In the lab, Ga2O3 (β, C2/m) shows a smallest direct gap of 4.9 eV (ARPES). With DD-r²SCANH, we obtain for Rh2O3(II)-type Ga2O3 a computed smallest direct gap of 5.614 eV.
Calculations on Pb2AlTaO6 (Fm-3m) (at 6 GPa) with DFT (r2SCAN) yield a computed smallest direct gap of 3.207 eV.
Calculations on RbC2N2Br (C2/m) (-0.75% biaxial strain in the (001) plane) with WC yield a computed smallest direct gap of 5.418 eV.
Calculations on CsLiGeF6 (P312) (on the lattice of RbLiGeF6) with r²SCAN+D3(BJ) yield a computed smallest direct gap of 7.099 eV.